First-principles data

formula, case, theory, remark, increase in s-electron count within the atomic sphere relative to the same atom without the defect
amorphous phase of InGaZnO4 (270 K/ps quench), "In atom (with a share of the trapped electrons; neighbours O at 2.07, 2.17 and 2.43 Å; nearest metal Zn at 2.87 Å; 2.94 Å from the defect) at an O vacancy holding one H (charge -1; as H on metal; the missing O was bonded to 1 In, 1 Ga and 2 Zn; nearest metals Ga at 1.9 Å, Zn at 2.4 Å, Zn at 2.5 Å, In at 2.9 Å and Ga at 3.4 Å)", r²SCAN, "a learned potential made the glass; it may ionize in a larger cell; metals trap two of the electrons, and in HSE06 such forms are almost never as stable as charge +1", 0.26